Calculated properties

We ran r2SCAN+D3(BJ)-ATM on Cl_{O} (site 2 of 3) in Ba2Ir3O8 (C2/m, No. 12) (1 in every 16 substituted) and found that its substitution energy is 1.00 eV.
When Cd substituting for Sc in KScTi2O6 (C2/c) (1 in 4) is calculated with r²SCAN, the total magnetic moment per cell is 1 μ_B and the max. atomic spin moment m_s is 0.191 μ_B.
When Na2ScTlCl6 (R3, No. 146) is calculated with WC, the calculated largest eigenvalue gap in the neighborhood of the Fermi level is 3.401 eV and the calculated E_gap (HOMO-LUMO) is 3.401 eV.
We ran GW (G0W0 from PBEsol) on zinc metasilicate (Pnc2, No. 30) and found that its calculated bandgap energy is 4.86 eV.
When the (111) surface of Pd6BBi2 (Fm-3m, No. 225) (14.5-Å-thick slab) is calculated with GGA-PBEsol, the vacuum work function is 4.59 eV.
When Sr_{Co}^0 in Sr3CoIrO6 (R-3c, No. 167) (44-atom supercell) is calculated with r²SCAN (remark: doubtful: the run may have ended in a false, metastable or unconverged electronic or spin state), the density of electronic states g(E) within roughly 0.4 eV on either side of the Fermi level is 0.376 states/eV per atom, the spin polarization near E_F is -69.33 %, the total magnetic moment per cell is 13 μ_B and the max. atomic spin moment m_s is 2.760 μ_B.
We ran r2SCAN+rVV10 on Vac_{Cu}^0 (next to 8 Al, 5 Cu and 1 Mn) in MnCu3Al4 (P4/mmm, No. 123) (32-atom cell, chemical potentials of the pure elements) (remark: doubtful: it includes the strain energy of another functional's geometry) and found that its E_form is 0.30 eV.
When Se_{C} (next to 6 Zr) in Al4Zr2C5 (C2/m, No. 12) (1 in every 15 substituted) is calculated with GGA-PBEsol (remark: doubtful: it relaxed to a cell whose proportions differ from the given one's by over 8%), the density of electronic states g(E) within roughly 0.4 eV on either side of the Fermi level is 0.169 states/eV per atom.